UAl₃ (No. 221), uniaxial strain ∥ [001]: +2.25% | GGA-PBEsol (remark: not the ground state) | wavenumber of the lowest-lying optical phonon at the Brillouin zone centre (negative if imaginary): 174.3 cm⁻¹
Au₂CuIn (No. 139) | GGA-PBEsol | wavenumber of the lowest-lying optical phonon at the Brillouin zone centre (negative if imaginary): 66.06 cm⁻¹
Ti₂SiMoC₄ (No. 12) | GGA-PBEsol | wavenumber of the lowest-lying optical phonon at the Brillouin zone centre (negative if imaginary): 141.7 cm⁻¹
Ba₂LaBiO₆ (No. 148) | GGA-PBEsol | wavenumber of the lowest-lying optical phonon at the Brillouin zone centre (negative if imaginary): 29.63 cm⁻¹